B2 Ti2 Zn1 (No. 65) by DFT (r2SCAN) → unscreened intraband plasma energy 3.69 eV, lowest principal unscreened plasma frequency 3.29 eV, lowest bulk plasmon energy 11.12 eV, solar energy absorption of an opaque layer 49 %, VLT (10 nm film) 26 %, hyperbolic bandwidth 0.00 eV